First-principles data

We ran HSE06 on a defect pair of Mg-site Li and Mg-site Na (LiMg–NaMg) in rock-salt magnesium oxide (charge 0, spin 1, about C2v symmetry, nucleus: Na with 6 O at 2.20 to 2.27 Å, part of the defect, 2.27 Å from the atom with the most spin) (remark: HSE06, which gave the structure, may spread the hole too far) and found that its quadrupole coupling eQVzz/h of ²³Na is -2.94 MHz, its field-gradient asymmetry η is 0.61, its net spin on the atom (in its Voronoi cell) is 0.003 electrons, its net s spin on the atom (in its PAW sphere) is -0.001 electrons and its net p spin on the atom (in its PAW sphere) is 0.001 electrons.